With HSE06 on r2SCAN geometries, we obtain for a Zn atom (bonded to 4 O at 1.88 to 2.12 Å) in amorphous InGaZnO4 (no defects, quench #7) (remark: such values missed their lab check; a learned potential made the glass) a quadrupole coupling C_Q of ⁶⁷Zn of 31.3 MHz.